Computed values

Formula, Case, Method, Remark, "E_B(O 1s) (adsorbate-free surface E_vac = 0, calibrated to one experimental line) [eV]", Binding energy offset of the oxygen 1s photoemission peak from the substrate's own peak [eV]
α-cristobalite SiO2(101) with 4.9 single silanols per nm², "surface O atom (bonded to Si, and to Y of the adsorbate; accepting an H bond from O; 0.3 Å below the adsorbate-free surface's top heavy atom) beside the adsorbed product of the step O-H* + YCp3 → O-Y(C5H5)2* + CpH, coverage 0.61 per nm²", HSE06 ΔSCF on r2SCAN+rVV10 geometries, "its lab check passed, but had no case like this; the product may have lower forms", 535.76, -2.19
hydroxylated m-HfO2(001) slab with 7.6 bridge-bonded OH per nm² of surface, "O atom (bonded to H and C; donating an H bond to O) of intact adsorbed acetylacetone (enol), adsorbed at an areal density of 0.95/nm²", HSE06 ΔSCF on r2SCAN+rVV10 geometries, "its lab check passed, but had no case like this; at best metastable, as a reacted form is lower", 537.99, 2.68